Simulation summary

With r2SCAN+rVV10, we obtain for CsScGeTe₃ (P2₁/m) a theoretical band-gap energy of 0.91 eV.

Calculations on the yttrium rhodium iridium boride YRhIrB₂ (I-4m2) with r2SCAN meta-GGA yield an ε′(633 nm) of 4.4 and an imaginary part of the dielectric function at 633 nm of 14.

Calculations on NiCr2TiO6 (R3) with r2SCAN+U shifted to the HSE06 gap yield a RI at 589 nm (polarization ⊥ c) of 2.36 and an index of refraction for c-polarized light (589 nm) of 2.33.

Calculations on the nickel tin arsenide Ni₇SnAs₂ (I4/mmm) with r2SCAN meta-GGA yield an enthalpy of formation of -0.20 eV atom⁻¹.

With HSE06 hybrid DFT, we obtain for LaTeF (P63/mmc) a theoretical band-gap energy of 1.65 eV.

Calculations on CsFeO2 (Pbca) with r2SCAN+U yield a mean Bader charge on cesium atoms of 0.84 e, a mean Bader charge on iron atoms of 1.77 e and a mean Bader charge on oxygen atoms of -1.31 e.

Calculations on RbLi2Be2F7 (P21/c) with r2SCAN meta-GGA yield a hull distance of 0.0 meV per atom, a cohesive energy of 4.84 eV atom⁻¹ and a crystallographic density D_x of 2.78 g/cm³.

With r2SCAN+U, we obtain for the zirconium vanadium fluoride Zr₃VF₁₅ (R-3c) a Bader volume averaged over Zr sites of 9.2 Å^3, a Bader volume averaged over V sites of 7.9 Å^3 and a Bader volume averaged over F sites of 12.8 Å^3.